Calculated properties

* third transition state in the aqueous cleavage of the Si-O bond of Si(OSiH3)2(CH3)-OSiH3 (a cluster model of a low-k organosilicate) by water (helped by H2PO4⁻), 3 further explicit waters, etchant at 1 mol/L, associative path; at this point: Si-O breaks and H transfer: ωB97M-V/SMD//B3LYP-D4 WBI(Si–O_leaving) 0.34, intrinsic atomic orbital (IAO) charge on the Si center 1.75 e, IAO atomic charge on the departing O atom -0.92 e